Simulation summary

compound, symmetry, theory, result
La3AuZn2, P4/mmm, r²SCAN, mean Bader charge (La) 1.25 e; mean Bader charge (Au) -1.54 e; mean Bader charge (Zn) -1.11 e
Na4CaP6O18, C2/c, r²SCAN, electron effective mass 0.53 m_e
monoclinic MnMoF5, C2/c, r2SCAN+U, effective density of valence states at 300 K 1.8e+20 per cm³; distance to the next valence band of its spin 0.14 eV; distance to the valence top of the other spin 0.29 eV
cubic K2HfBr6 (potassium hexabromohafnate), Fm-3m, r2SCAN+rVV10, formation energy -1.81 eV/atom
Ag2FeBr4, I-42m, r2SCAN+U+rVV10, electron mass (in the ab plane) 0.60 m_e; electron mass (along c) 0.47 m_e
tetragonal Ca2CuNSe, P4/mmm, r2SCAN shifted to the HSE06 gap, refractive index at long wavelengths 2.53; electronic permittivity 6.39; refractive index at 589 nm 2.78; birefringence at long wavelengths 0.092; birefringence at 589 nm 0.292; onset of direct absorption at 1 per μm 2.31 eV
cubic Fe3Al (triiron aluminide), Pm-3n, r²SCAN, reflectance (450 nm) 56 %; reflectance (550 nm) 62 %; reflectance (633 nm) 62 %; reflectance (650 nm) 62 %
monoclinic Na2Pb3USe6, C2/m, r2SCAN+rVV10, largest spin moment within a sphere 2.02 μB
Sr3Pa2PuAs6, C2/m, r2SCAN+rVV10, plasma frequency 0.91 eV; rms Fermi velocity 1.19 ×10⁵ m/s; resistivity times mean free path 88.0 ×10⁻¹⁶ Ω m²; lowest plasma frequency 0.83 eV; highest plasma frequency 1.03 eV; resistivity times mean free path along best axis 69.8 ×10⁻¹⁶ Ω m²
cubic AgRh2Te4, Fd-3m, HSE06, calculated band gap 0.00 eV
rhombohedral NaZn3(CO3)4, R32, r²SCAN, field gradient Vzz (Na) -0.69 ×10²¹ V/m²; field gradient's asymmetry (Na) 0.00; quadrupole coupling size (Na) 1.74 MHz; highest NQR line (Na) 0.870 MHz; field gradient Vzz (Zn) 1.00 ×10²¹ V/m²; field gradient's asymmetry (Zn) 0.73
orthorhombic Mg3Au4Al4, Immm, r²SCAN, mean Bader basin volume (Mg) 6.7 Å³; mean Bader basin volume (Au) 37.3 Å³; mean Bader basin volume (Al) 8.4 Å³